When a two-atom system of uncharged Si and Lu in free space (lowest electronic state found, relative to the separate atoms) is calculated with scalar-relativistic Hartree-Fock (remark: not checked against measurements), the interaction potential at an internuclear distance of 1.2 Å is 51.69 eV, the interaction potential at an internuclear distance of 1.3 Å is 34.06 eV, the interaction potential at an internuclear distance of 1.4 Å is 22.74 eV, the interaction potential at an internuclear distance of 1.5 Å is 15.36 eV, the interaction potential at an internuclear distance of 1.6 Å is 10.45 eV and the interaction potential at an internuclear distance of 1.8 Å is 4.759 eV.